DFT results

formula  space group  system  theory  remark  result
Ag2NiSn  Pm  +3.6% biaxial strain in the (001) plane  WC  -  DOS near E_F (about ±0.2 eV) 0.409 states/eV per atom
SnSi₇  R3, #146  with the lattice vectors of GeSi₇  PBEsol  -  DOS near E_F (about ±0.2 eV) 0.149 states/eV per atom
TiSi₃C₃Sn  P3m1, #156  -  LDA  -  DOS near E_F (about ±0.2 eV) 0.397 states/eV per atom; largest local spin magnetic moment μ_spin 0.000 Bohr magnetons
TaMoS₄  P6̄m2, #187  +2.4% equibiaxial strain in (0001), other strain components zero  LDA  -  DOS near E_F (about ±0.2 eV) 0.410 states/eV per atom
Ni₃Cu₃Sn₂  R3̄m, #166  at p = 5 GPa  PBEsol  -  DOS near E_F (about ±0.2 eV) 0.400 states/eV per atom
CdSiTe₂  P6̄m2, #187  -  PBEsol  doubtful  DOS near E_F (about ±0.2 eV) 0.217 states/eV per atom
SrPbTiSnS₆  F4̄3m, #216  -  r²SCAN  -  DOS near E_F (about ±0.2 eV) 0.227 states/eV per atom
Cu₂Mn₂AsSb  P4mm, #99  -  r²SCAN  not the ground state  DOS near E_F (about ±0.2 eV) 0.465 states/eV per atom; spin polarization near the Fermi level -36.03 %; largest local spin magnetic moment μ_spin 3.963 Bohr magnetons
1T-platinum diselenide  P3̄m1, #164  -  LDA  -  DOS near E_F (about ±0.2 eV) 0.224 states/eV per atom; mean carrier speed at the Fermi energy 3.603 10⁵ m/s
MoVS₄  P6̄m2, #187  +1.5% equibiaxial strain in (0001), other strain components zero  PBEsol  -  DOS near E_F (about ±0.2 eV) 0.346 states/eV per atom; spin polarization near the Fermi level -38.21 %; largest local spin magnetic moment μ_spin 0.780 Bohr magnetons
Sn₃SiGe₄  Amm2, #38  uniaxially strained by +0.8% along [001]  PBEsol  -  DOS near E_F (about ±0.2 eV) 0.092 states/eV per atom
ZrCo₃B₂  P6/mmm, #191  -  LDA  -  DOS near E_F (about ±0.2 eV) 0.519 states/eV per atom